First-principles data

Crystal  Space group  Method  Result
Mg₂GaSbN₄  No. 31  r²SCAN  stiffness coefficient c44 75.2 GPa; stiffness coefficient c55 64.6 GPa; stiffness coefficient c66 60.8 GPa
Y₆GaP₂S₃  No. 12  r²SCAN  stiffness coefficient c11 182 GPa; stiffness coefficient c12 30.6 GPa; stiffness coefficient c13 32.3 GPa; stiffness coefficient c22 153 GPa; stiffness coefficient c23 72.2 GPa; stiffness coefficient c33 153 GPa
Eu-Zn compound EuZn  No. 221  r²SCAN  stiffness coefficient c11 61.6 GPa; stiffness coefficient c12 25.1 GPa; stiffness coefficient c44 34.3 GPa
CaBi₂B₄O₁₀  No. 2  r²SCAN  stiffness coefficient c44 21.1 GPa; stiffness coefficient c55 46.6 GPa; stiffness coefficient c66 30.5 GPa; stiffness coefficient c14 12.0 GPa; stiffness coefficient c15 0.7 GPa; stiffness coefficient c16 7.4 GPa
Yb2RuH6  Fm-3m  r²SCAN  stiffness coefficient c11 141 GPa; stiffness coefficient c12 34.3 GPa; stiffness coefficient c44 40.8 GPa
Y(ClO₄)₃  No. 176  r²SCAN  stiffness coefficient c11 43.0 GPa; stiffness coefficient c12 20.6 GPa; stiffness coefficient c13 33.3 GPa; stiffness coefficient c33 90.2 GPa; stiffness coefficient c44 16.3 GPa
BaMg(SeO₄)₂  No. 148  r²SCAN  stiffness coefficient c15 -1.1 GPa
CaCN2  Pnma  r²SCAN  stiffness coefficient c44 20.1 GPa; stiffness coefficient c55 33.0 GPa; stiffness coefficient c66 23.6 GPa